Computed values

A 2D sheet of ScBiSe2Te was studied in PBE+D3(BJ), where its energy of formation equals -0.87 eV/atom. NbWS2Se2 in Pm was studied in r2SCAN (remark: doubtful: it includes the strain energy of another functional's geometry), where its energy of formation equals -0.94 eV/atom. CuNiInSb in Pm (m/n superlattice, m = 1, n = 1) was studied in r2SCAN (remark: doubtful: it includes the strain energy of another functional's geometry), where its energy of formation equals -0.03 eV/atom. Within PBEsol, Nb2TiMoN4 in P-3m1 (m/n superlattice, m = 2, n = 2) is found to have an energy of formation of -1.38 eV/atom. Within PBEsol, MgCdZn2O4 in P3m1 (m/n superlattice, m = 1, n = 1) is found to have an energy of formation of -1.65 eV/atom. Within PET-OMAD-S (machine-learned potential), Ti2Mo2CN in Imm2 is found to have an energy of formation of -0.74 eV/atom. In2Ga2SbAs3 in R3m was studied in PBE, where its energy of formation equals -0.19 eV/atom. SiGeTeS3 in P1 (m/n superlattice, m = 1, n = 1) was studied in PBE, where its energy of formation equals -0.35 eV/atom. HfTiMo2CN3 in P3m1 (m/n superlattice, m = 1, n = 1) was studied in PBE, where its energy of formation equals -0.67 eV/atom. Ag2Cu4SnAu in P3m1 (1 + 1 superlattice) was studied in PBEsol, where its energy of formation equals 0.17 eV/atom. Within PBE+D3(BJ), a sheet of Bi2S3 is found to have an energy of formation of -0.42 eV/atom. Within PBEsol, HgZnSTe in P3m1 is found to have an energy of formation of -0.32 eV/atom. Within SCAN, In4Sb3As in Cm (remark: doubtful: it includes the strain energy of another functional's geometry) is found to have an energy of formation of -0.18 eV/atom. ZrCl4 in P2/c was studied in MACE-MPA-0+D3(BJ) (machine-learned potential), where its energy of formation equals -2.01 eV/atom. Measurements on ZrCl4 (P2/c) find a formation enthalpy of -980.5 kJ/mol (single crystal, 298 K). Within LDA, TiSnSi2Ge4 in P2221 (m/n superlattice, m = 2, n = 2) (remark: doubtful: it includes the strain energy of another functional's geometry) is found to have an energy of formation of 0.23 eV/atom. Within PBE, Pb2HfTiN4 in Pmc21 (m/n superlattice, m = 2, n = 2) (remark: doubtful: it includes the strain energy of another functional's geometry) is found to have an energy of formation of -0.78 eV/atom. MnFePtNi in R3m was studied in MACE-MPA-0 (machine-learned potential) (remark: not the ground state), where its energy of formation equals -0.01 eV/atom. Within LDA, Ag2AlGaTe4 in P3m1 (m/n superlattice, m = 1, n = 1) is found to have an energy of formation of -0.14 eV/atom. Within PBEsol, MoWAl2N4 in P3m1 (m/n superlattice, m = 1, n = 1) is found to have an energy of formation of -0.69 eV/atom. NiPd in P4/mmm (m/n superlattice, m = 3, n = 3) was studied in PBEsol, where its energy of formation equals 0.03 eV/atom. Within MACE-MPA-0 (machine-learned potential), FeSeS in Pmn21 is found to have an energy of formation of -0.40 eV/atom. Within MACE-MPA-0 (machine-learned potential), TiMoC in P3m1 is found to have an energy of formation of -0.52 eV/atom. Ga4AsPSb2 in P-4m2 (m/n superlattice, m = 1, n = 1) was studied in PBEsol (remark: doubtful: it includes the strain energy of another functional's geometry), where its energy of formation equals -0.18 eV/atom. Within PBEsol, TiNbCo2Pt2Al2 in Pmmm (m/n superlattice, m = 1, n = 1) is found to have an energy of formation of -0.55 eV/atom. Within PBE, Ba2CuO2Te in P4/mmm is found to have an energy of formation of -1.68 eV/atom. Y6AlGaC2 in Fm-3m (m/n superlattice, m = 1, n = 1) was studied in r2SCAN, where its energy of formation equals -0.62 eV/atom. Cs4PdPtC4 in P-3m1 (m/n superlattice, m = 2, n = 2) was studied in LDA (remark: doubtful: it includes the strain energy of another functional's geometry), where its energy of formation equals 0.02 eV/atom. Within r2SCAN, Ga3AlP2As2 in Cm is found to have an energy of formation of -0.52 eV/atom. Ti4CN in I-4m2 was studied in PBE (remark: doubtful: it includes the strain energy of another functional's geometry), where its energy of formation equals -1.00 eV/atom. CrN in P63/mmc was studied in vdW-DF (remark: doubtful: it includes the strain energy of another functional's geometry), where its energy of formation equals -0.60 eV/atom. In the lab, CrN (γ, Fm-3m) shows a formation enthalpy of -29 kcal/mol. Within MACE-MPA-0 (machine-learned potential), HfTaNb2C4 in P-6m2 (m/n superlattice, m = 1, n = 1) is found to have an energy of formation of -0.50 eV/atom. ScNbO4 in Cmmm was studied in SevenNet-l3i5+D3(BJ) (machine-learned potential), where its energy of formation equals -2.99 eV/atom.